Computed values

Compound  System  Functional  Remark  ¹⁷O NMR quadrupolar coupling parameter C_Q [MHz]  η_Q
a-InGaZnO₄ at a low density of 5.24 g/cm³  O atom (neighbours Ga at 2.05 Å (which has 5 O), In at 2.16 Å (5 O), In at 2.21 Å (4 O), In at 2.23 Å (5 O); 2.44 Å from the defect) at an O vacancy (charge 0; the missing O was bonded to 2 In and 1 Ga; nearest metals In at 2.4 Å, In at 2.5 Å, Ga at 3.1 Å, Ga at 3.4 Å and In at 3.5 Å)  LAK on r²SCAN geometries  such values missed their lab check; a learned potential made the glass  1.13  0.78